Task: estimate the HSE06 on r2SCAN geometries result for an O atom (bonded to 1 In, 1 Ga and 1 Zn; 3.82 Å from the defect) at an O vacancy (charge 0; the missing O was bonded to 1 In, 1 Ga and 2 Zn; nearest metals Ga at 1.5 Å, In at 1.9 Å, Zn at 2.2 Å, Zn at 2.5 Å and In at 3.5 Å) in amorphous InGaZnO4 (cooled at 270 K/ps) (remark: such values missed their lab check; a learned potential made the glass; the sign means little, as η is near 1).
Answer: ¹⁷O quadrupole coupling constant (C_Q) 4.39 MHz